{"formula": "Pt3Te4 on 4H-SiC(0001)", "xc": "r2SCAN", "interfacial energy [J/m2]": 0.78}